We ran r²SCAN on Sr2RhAgC (space group P4/mmm, no. 123) and found that its ε″ (interband, 3 eV) is 7.3 and its ε″ (interband, 5 eV) is 3.1.